| Formula | Symmetry | Case | measured | Method | Remark | Formation energy [eV/atom] |
|---|---|---|---|---|---|---|
| Ir3Hf2 | I4/mmm, No. 139 | - | - | PBEsol | - | -0.69 |
| MoTaTi2GeSi | P4mm, No. 99 | (1,1) superlattice | - | PBEsol | - | -0.44 |
| CuAu-type copper indium selenide | - | - | CuInSe2 (I-42d): formation enthalpy -200 kJ/mol | r2SCAN | - | -0.56 |
| ZrHf2N | Cmmm, No. 65 | - | - | LDA | - | -1.13 |
| Ni2Ta3 | I4/mmm, No. 139 | - | - | r2SCAN | - | -0.16 |
| MgSr3Se2S2 | P4mm, No. 99 | (4,4) superlattice | - | SCAN+rVV10 | doubtful: it includes the strain energy of another functional's geometry | -2.11 |
| InAlPt | P4/nmm, No. 129 | (1,1) superlattice | - | MS-B86bl | - | -0.72 |
| CdZnC2N4 | R-3m, No. 166 | (2,2) superlattice | - | rVV10 | - | -0.03 |
| NbTaY2O8 | P2/c, No. 13 | (2,2) superlattice | - | r2SCAN | - | -3.56 |
| Sc2Fe6N | P4/mmm, No. 123 | - | - | r2SCAN | doubtful: it includes the strain energy of another functional's geometry | -0.02 |
| AlAs | P42/mnm | - | AlAs (F-43m): formation enthalpy -27 kcal/mol | PBEsol+D3(BJ) | - | -0.28 |
| Ag2GeSTe2 | Cmc21 | - | - | optB88-vdW | doubtful: it includes the strain energy of another functional's geometry | -0.04 |